Simulation summary

ωB97M-V/SMD//B3LYP-D4 with no outer waters predicts that [RhCl₆]³⁻ dissolved in water (octahedral, S = 0) has a Wiberg bond index (WBI) between Rh and Cl of 0.44.
ωB97M-V/SMD//B3LYP-D4 with no outer waters predicts that [RhCl₂(H₂O)₄]+ in aqueous media (octahedral, S = 0) has a Wiberg bond index (WBI) between Rh and Cl of 0.60, a smallest Wiberg bond order among the Rh–OH2 bonds of 0.26 and a WBI_max(Rh–OH₂) of 0.35.